crystal & space group & system & theory & result \\
\hline
Si$_2$CGe & P3m1, No. 156 & - & DFT-PBE & lattice parameter a 3.487 Å; lattice parameter c 11.86 Å \\
Cd$_2$PI & R3m, No. 160 & P-site Si ($\mathrm{Si_{P}}$), 1 in 7 & PBE+D3(BJ) & lattice parameter a 4.364 Å; lattice parameter c 22.76 Å; ⟨d$_{NN}$⟩ (dopant site, 4-fold coordination) 2.538 Å; change in average atomic volume 0.513 % \\